Calculated properties

| formula | space group | functional | result |
|---|---|---|---|
| Rh3GdC | Pm-3m, no. 221 | DFT (PBEsol) | current weighted mean free path at 300 K 43 nm; size of the currents spin polarisation 0.0 % |
| CoNi2 | Immm | DFT (PBEsol) | current weighted mean free path at 300 K 74 nm; currents spin polarisation towards the majority 88 % |
| chromium arsenide | P6_3/mmc, no. 194 | DFT (PBEsol) | current weighted mean free path at 300 K 6.9 nm; size of the currents spin polarisation 0.0 % |
| Ni2Pd | Immm | DFT (PBEsol) | current weighted mean free path at 300 K 64 nm; currents spin polarisation towards the majority 79 % |
| LuFe2B2 | I4/mmm | DFT (PBEsol) | current weighted mean free path at 300 K 4.7 nm; currents spin polarisation towards the majority 52 % |
| Al2Pd5U | I4/mmm, no. 139 | DFT (PBEsol) | current weighted mean free path at 300 K 16 nm; currents spin polarisation towards the majority -67 % |
| Ga2Mn5Si | I4/mmm, no. 139 | DFT (PBEsol) | current weighted mean free path at 300 K 8.5 nm; currents spin polarisation towards the majority 37 % |
| epsilon-cobalt | P4_132, no. 213 | DFT (PBEsol) | current weighted mean free path at 300 K 41 nm; currents spin polarisation towards the majority 98 % |